Q: What does PBEsol+D3(BJ) give for zinc-blende BP [F-43m]?
A: The electron effective mass is 0.31 mₑ.
As measured, it has an electron mass of 0.67 m_e (zincblende, 300 K).

Q: What does PBE+D3(BJ) give for Na2HgO2 [I4/mmm] (-4.5% biaxial strain in the (001) plane, other dimensions held)?
A: The electron effective mass is 0.58 mₑ.

Task: estimate the WC result for CaMg2Sb2 [P-3m1] (-0.5% biaxial strain in the (0001) plane).
Answer: electron effective mass 0.30 mₑ

Q: What does WC give for AlB₂N₂P [I4̄m2]?
A: The electron effective mass is 0.34 mₑ.

Q: What does DFT-PBE give for fluorite-type BaF₂?
A: The electron effective mass is 0.49 mₑ.

Q: What does GLLB-SC give for C [Fd-3m] (+2% biaxial strain in the (001) plane)?
A: The electron effective mass is 0.39 mₑ.
In the lab, unstrained C (diamond, Fd-3m) shows an electron mass of 0.386 m_e (single crystal, conductivity, time-resolved cyclotron resonance).

Q: What does DFT-PBE give for wurtzite ZnO [P6₃mc]?
A: The electron effective mass is 0.15 mₑ.
In the lab, it shows an electron mass of 0.28 m_e (hexagonal (C6v), single crystal).

Task: estimate the PW91 result for hexagonal La₂O₂S [P3̄m1] (+1.5% (0001) biaxial strain).
Answer: electron effective mass 0.98 mₑ

Q: What does DFT-PBEsol give for CaAl₂Se₄ [I4̄]?
A: The electron effective mass is 0.24 mₑ.

Task: estimate the DFT-PBEsol result for MgO [Fm-3m].
Answer: electron effective mass 0.34 mₑ

Task: estimate the DFT-r2SCAN result for CuPt-ordered Ga₀.₅Al₀.₅As.
Answer: electron effective mass 0.09 mₑ

Task: estimate the LAK result for LiO₃Br [R3m].
Answer: electron effective mass 0.77 mₑ

Task: estimate the DFT-r2SCAN result for YAlN₂ [P3m1].
Answer: electron effective mass 0.27 mₑ

Q: What does DFT (LDA) give for InBN₂ [P4̄m2]?
A: The electron effective mass is 0.18 mₑ.

Q: What does GFN1-xTB (tight binding) give for ordered Ge₀.₅Si₀.₅C [R3m]?
A: The electron effective mass is 0.34 mₑ.

Task: estimate the PBE+D3(BJ) result for wurtzite AlN.
Answer: electron effective mass 0.30 mₑ

Task: estimate the DFT-PBEsol result for zincblende AlAs ((111) plane strained biaxially by +1.6%, remaining dimensions unchanged).
Answer: electron effective mass 0.32 mₑ
In the lab, unstrained AlAs (F-43m) shows an electron mass of 0.71 m_e (density-of-states, X minimum).

Task: estimate the rev-vdW-DF2 result for RbLiI2 [P4/mmm].
Answer: electron effective mass 0.33 mₑ

Task: estimate the DFT-r2SCAN result for vacancy-ordered double perovskite Cs₂SnCl₆ (+1% (001) biaxial strain).
Answer: electron effective mass 0.62 mₑ

Q: What does DFT-PBEsol give for CdZn₂Se₂Te [P3m1]?
A: The electron effective mass is 0.07 mₑ.

Task: estimate the DFT-PBEsol result for ScYGaN₃ [P3m1].
Answer: electron effective mass 0.35 mₑ

Task: estimate the DFT-PBEsol result for GaAl₂N₃ [I4/mmm].
Answer: electron effective mass 0.45 mₑ

Task: estimate the LAK result for BeHgS₂ [R3m] (uniaxial [0001] strain of +3.6%).
Answer: electron effective mass 0.17 mₑ

Q: What does DFT-PBEsol give for CaCN₂ [R3̄m]?
A: The electron effective mass is 0.60 mₑ.